Computed values

| Compound | Case | Theory | Remark | Energy to release H to an interstitial site 3.8 Å into amorphous HfO2, Fermi level at the CBM of amorphous HfO2 [eV] |
|---|---|---|---|---|
| V_O–H complex near the a-HfO2/a-SiO2 interface | 1.2 Å into the amorphous HfO2 from interface 1 | HSE06 | one site in one model; includes a wider rearrangement of the stack; its rebonding leaves an atom further out short of a bond; its depth differs with its charge; not checked against measurements | 0.28 |